AlHBr–H bond-breaking step AlH₂Br* → AlHBr* + H* on Al-terminated D023-ZrAl₃(110); r2SCAN+rVV10//rev-vdW-DF2 (remark: this method puts whole depositions too far uphill); reaction energy relative to isolated adsorbed species, without coadsorbate interactions: 0.23 eV
gas-phase dissociative electron attachment e⁻ + CrO2(NMe2)2 → CrO(NMe2)2 + O⁻; PBE0-D3(BJ)//ωB97X-D3(BJ) (remark: not checked against measurements; the double hybrid and the other functionals disagree); thermochemical threshold at 0 K: 3.32 eV
rhodium silicide (RhSi) (#198), B20 structure, uniaxial tension along [110]; DFT (r2SCAN); true stress at 11.1% elongation: 18.0 GPa; true stress at 11.5% elongation: 18.0 GPa; true stress at 12.5% elongation: 18.4 GPa; true stress at 12.8% elongation: 17.9 GPa; true stress at 13.1% elongation: 17.5 GPa; true stress at 13.8% elongation: 16.0 GPa
α-cristobalite SiO₂(101) surface with 4.9 single silanol groups per nm², band of the O-H stretch of OH bonded to Hf and Si (one mode per cell) at the reacting site after the step O-Hf(OMe)3* + H2O → O-Hf(OH)(OMe)2* + MeOH (earlier: Hf(OMe)4 monomer binds at O-H and loses OMe as MeOH), in-plane cell area of 1.6 nm²; r2SCAN+rVV10 (remark: not checked against measurements; the product may have lower forms); IR intensity per cell with the field normal to the surface: 11 km/mol